I2NpS2 [C2/m, no. 12] was studied in r²SCAN+rVV10, where its mean Bader effective charge QB of Np equals 1.91 e, its mean Bader effective charge QB of S equals -0.44 e and its mean Bader effective charge QB of I equals -0.52 e.
C13H15NO4 [P-1, no. 2] was studied in r²SCAN+rVV10, where its mean Bader effective charge QB of C equals 0.31 e, its mean Bader effective charge QB of H equals 0.06 e, its mean Bader effective charge QB of O equals -1.07 e and its mean Bader effective charge QB of N equals -0.66 e.
AgClSeTe [P2_1/c, no. 14] was studied in r²SCAN+rVV10, where its mean Bader effective charge QB of Ag equals 0.41 e, its mean Bader effective charge QB of Te equals 0.54 e, its mean Bader effective charge QB of Se equals -0.32 e and its mean Bader effective charge QB of Cl equals -0.62 e.
GdLa4Se5 [R-3m, no. 166] was studied in r²SCAN+rVV10, where its mean Bader effective charge QB of La equals 1.52 e, its mean Bader effective charge QB of Gd equals 1.60 e and its mean Bader effective charge QB of Se equals -1.54 e.
CrVW [Cmcm, no. 63] was studied in r2SCAN, where its mean Bader effective charge QB of V equals 0.73 e, its mean Bader effective charge QB of W equals -0.72 e and its mean Bader effective charge QB of Cr equals -0.01 e.
Within r2SCAN, DyPt2Si [Pnma, no. 62] is found to have a mean Bader effective charge QB of Dy of 1.72 e, a mean Bader effective charge QB of Pt of -1.20 e and a mean Bader effective charge QB of Si of 0.67 e.
Ag4TeO5 [C2/c] was studied in r2SCAN, where its mean Bader effective charge QB of Ag equals 0.64 e, its mean Bader effective charge QB of Te equals 3.29 e and its mean Bader effective charge QB of O equals -1.17 e.
Within r2SCAN, Ca8PtZn2 [C2/m, no. 12] is found to have a mean Bader effective charge QB of Ca of 1.14 e, a mean Bader effective charge QB of Pt of -3.51 e and a mean Bader effective charge QB of Zn of -2.80 e.